Within EAM (force field), TiW3 (P2/m) (-0.75% uniaxial strain along [001]) is found to have an energy difference ΔE with respect to the unstrained lattice of 0.895 meV per atom and an applied uniaxial stress (σ > 0 for tension) of -2.321 GPa.

Within DFT-PBEsol, Al₂InScN₄ (I-4) (-1.2% uniaxial strain parallel to [001]) is found to have an energy difference ΔE with respect to the unstrained lattice of 0.477 meV per atom and an applied uniaxial stress (σ > 0 for tension) of -1.028 GPa.

PdCoFe₂ (P4/mmm) ((001) in-plane biaxial strain of -1.5%) was studied in EAM (force field), where its energy difference ΔE with respect to the unstrained lattice equals 0.692 meV per atom and its average in-plane normal stress (+ tensile, − compressive) equals -0.692 GPa.

In₆PNAs₂Sb₂ (Cm) (+1.2% [100]/[010] shear strain) was studied in PET-OMat-S (machine-learned potential), where its energy difference ΔE with respect to the unstrained lattice equals 0.348 meV per atom and its shear stress σs equals 0.347 GPa.

antiperovskite InCo₃N (under uniaxial strain of +2% in the [111] direction, other dimensions fixed) was studied in SevenNet-l3i5 (machine-learned potential), where its energy difference ΔE with respect to the unstrained lattice equals 3.362 meV per atom and its applied uniaxial stress (σ > 0 for tension) equals 4.612 GPa.

ZnK₆Se₄ (P6₃mc) ((0001) in-plane biaxial strain of -1.5%) was studied in DFT-r2SCAN, where its energy difference ΔE with respect to the unstrained lattice equals 1.928 meV per atom and its average in-plane normal stress (+ tensile, − compressive) equals -0.611 GPa.

Within Buckingham (force field), rutile TiO₂ (+4.5% [001]/[100] shear strain) is found to have an energy difference ΔE with respect to the unstrained lattice of 7.853 meV per atom and a shear stress σs of 5.514 GPa.

TaHfCSi (R3m) ((0001) in-plane biaxial strain of +1.2%) was studied in PET-MAD-S 1.6 (machine-learned potential), where its energy difference ΔE with respect to the unstrained lattice equals 2.720 meV per atom and its average in-plane normal stress (+ tensile, − compressive) equals 2.655 GPa.

Al₂RuMo₅ (P-4m2) ((110) in-plane biaxial strain of +0.8%) was studied in DFT-PBEsol, where its energy difference ΔE with respect to the unstrained lattice equals 2.413 meV per atom and its average in-plane normal stress (+ tensile, − compressive) equals 3.393 GPa.

Ir₃PtGeSi₃ (Pm) (+0.8% uniaxial strain parallel to [010]) was studied in MACE-MPA-0 (machine-learned potential), where its energy difference ΔE with respect to the unstrained lattice equals 0.386 meV per atom and its applied uniaxial stress (σ > 0 for tension) equals 1.025 GPa.

Within DFT-PBEsol, InCuF₄ (C2/m) ((001) in-plane biaxial strain of -2.4%) is found to have an energy difference ΔE with respect to the unstrained lattice of 3.804 meV per atom and an average in-plane normal stress (+ tensile, − compressive) of -1.552 GPa.

Within EAM (force field), Co₉WTa₂ (R3m) (+1.5% uniaxial strain parallel to [11-20]) is found to have an energy difference ΔE with respect to the unstrained lattice of 0.597 meV per atom and an applied uniaxial stress (σ > 0 for tension) of 0.930 GPa.

Mg₆SiSnGe (Imm2) ((010) in-plane biaxial strain of +0.8%) was studied in DFT-PBE, where its energy difference ΔE with respect to the unstrained lattice equals 0.777 meV per atom and its average in-plane normal stress (+ tensile, − compressive) equals 0.842 GPa.

Within rigid-ion Morse (force field), ZnMgO₂ (P3m1) ((11-20) in-plane biaxial strain of -0.75%) is found to have an energy difference ΔE with respect to the unstrained lattice of 0.521 meV per atom and an average in-plane normal stress (+ tensile, − compressive) of -0.921 GPa.

Within DFT-PBE, LuY₃La₂O₉ (Cm) (under biaxial strain of -3% in the (100) plane, other dimensions fixed) is found to have an energy difference ΔE with respect to the unstrained lattice of 31.18 meV per atom and an average in-plane normal stress (+ tensile, − compressive) of -11.71 GPa.

Within CHGNet 0.3.0+D3(BJ) (machine-learned potential), 4H-SiC ((0001) in-plane biaxial strain of +1.5%) is found to have an energy difference ΔE with respect to the unstrained lattice of 4.789 meV per atom and an average in-plane normal stress (+ tensile, − compressive) of 4.931 GPa.

AlGaCu₂O₄ (P-3m1) ((10-10) in-plane biaxial strain of +3.6%) was studied in DFT-PBEsol, where its energy difference ΔE with respect to the unstrained lattice equals 33.69 meV per atom and its average in-plane normal stress (+ tensile, − compressive) equals 13.53 GPa.

Within EAM (force field), NiPdFe₂ (P4/mmm) ((001) in-plane biaxial strain of +1.5%) is found to have an energy difference ΔE with respect to the unstrained lattice of 1.707 meV per atom and an average in-plane normal stress (+ tensile, − compressive) of 1.340 GPa.

AlInSb₂ (I-42d) (under biaxial strain of +3% in the (001) plane, other dimensions fixed) was studied in PET-MAD-S 1.6+D3(BJ) (machine-learned potential), where its energy difference ΔE with respect to the unstrained lattice equals 17.70 meV per atom and its average in-plane normal stress (+ tensile, − compressive) equals 2.829 GPa.

Within CHGNet 0.3.0 (machine-learned potential), NbNaS₂ (P6₃/mmc) (under biaxial strain of +3% in the (11-20) plane, other dimensions fixed) is found to have an energy difference ΔE with respect to the unstrained lattice of 9.479 meV per atom and an average in-plane normal stress (+ tensile, − compressive) of 2.768 GPa.

Within Stillinger-Weber (force field), ZnHgTe₂ (R3m) ((0001) in-plane biaxial strain of +1%) is found to have an energy difference ΔE with respect to the unstrained lattice of 1.660 meV per atom and an average in-plane normal stress (+ tensile, − compressive) of 0.852 GPa.

RhRu₅ (C2/m) (under biaxial strain of +2.4% in the (001) plane, other dimensions fixed) was studied in PET-OMat-S (machine-learned potential), where its energy difference ΔE with respect to the unstrained lattice equals 32.83 meV per atom and its average in-plane normal stress (+ tensile, − compressive) equals 14.85 GPa.

PtW (Pmma) ((100) in-plane biaxial strain of -2%) was studied in CHGNet 0.3.0 (machine-learned potential), where its energy difference ΔE with respect to the unstrained lattice equals 14.44 meV per atom and its average in-plane normal stress (+ tensile, − compressive) equals -7.857 GPa.

Within DFT-PBEsol, TiZrBa₂O₆ (P4/mmm) ((001) in-plane biaxial strain of -1.5%) is found to have an energy difference ΔE with respect to the unstrained lattice of 7.509 meV per atom and an average in-plane normal stress (+ tensile, − compressive) of -5.767 GPa.

TiGeSi (F222) (under uniaxial strain of +3% in the [001] direction, other dimensions fixed) was studied in DFT-PBE (remark: doubtful), where its energy difference ΔE with respect to the unstrained lattice equals 13.92 meV per atom.

Within SevenNet-l3i5 (machine-learned potential), HgAg₂SiO₄ (Pc) (under uniaxial strain of +1.6% in the [010] direction, other dimensions fixed) is found to have an energy difference ΔE with respect to the unstrained lattice of 1.344 meV per atom and an applied uniaxial stress (σ > 0 for tension) of 1.787 GPa.

Within DFT (LDA), CsPbBr2Cl (P4/mmm) (-1% biaxial strain in the (110) plane) is found to have an energy difference ΔE with respect to the unstrained lattice of 0.959 meV per atom and an average in-plane normal stress (+ tensile, − compressive) of -0.422 GPa.

Within PET-OMAD-S (machine-learned potential), HgCd₂Te₃ (C222) (under biaxial strain of +3% in the (001) plane, other dimensions fixed) is found to have an energy difference ΔE with respect to the unstrained lattice of 15.27 meV per atom and an average in-plane normal stress (+ tensile, − compressive) of 2.231 GPa.

Ga₄PAsSb₂ (Cm) ((001) in-plane biaxial strain of -0.8%) was studied in DFT-PBEsol, where its energy difference ΔE with respect to the unstrained lattice equals 1.183 meV per atom and its average in-plane normal stress (+ tensile, − compressive) equals -0.965 GPa.

Within GFN1-xTB (tight binding), CuAu-ordered Ga₂PAs (P-4m2) ((100) in-plane biaxial strain of +1%) is found to have an energy difference ΔE with respect to the unstrained lattice of 1.785 meV per atom and an average in-plane normal stress (+ tensile, − compressive) of 1.235 GPa.

Within PET-OMat-S (machine-learned potential), NiPdPtFe (R3m) ((10-10) in-plane biaxial strain of +2%) is found to have an energy difference ΔE with respect to the unstrained lattice of 9.553 meV per atom and an average in-plane normal stress (+ tensile, − compressive) of 5.447 GPa.

HgZnSTe (P3m1) (+1.5% biaxial strain in the (0001) plane) was studied in PET-OMat-S (machine-learned potential), where its energy difference ΔE with respect to the unstrained lattice equals 3.466 meV per atom and its average in-plane normal stress (+ tensile, − compressive) equals 1.252 GPa.